First-principles data

GaN(0001) slab with F at three per four uppermost Ga atoms, after 5.7 N per nm² were each swapped for 3 F, reaction N(surface) + 3/2 F2(g) → 3 F(surface) + 1/2 N2(g), 1.05 nm² slab cell; r²SCAN+rVV10 (remark: not checked against measurements; a rebuilt layer, which a real surface needn't reach; the polar slab has an unscreened field); mean differential reaction energy over the range from zero to this coverage: -10.08 eV